Task: estimate the PET-MAD-S 1.6+D3(BJ) (machine-learned potential) result for monoclinic BiS2SbTe (P2/m).
Answer: formation energy -0.28 eV per atom